First-principles data

## S2 Se1 Ti2 (space group C2/m)
r²SCAN+rVV10 results
density: 4.36 g/cc
energy above the lowest-energy combination of other phases: 9 meV/atom
cohesive energy of the solid: 5.30 eV per atom
electronic DOS g(EF): 0.46 per eV per atom

## C2 Cu1 F12 Fe2 Hf1 O4 (space group C2/c)
r²SCAN+rVV10 results
G-modulus: 26 GPa
modulus of elasticity: 67 GPa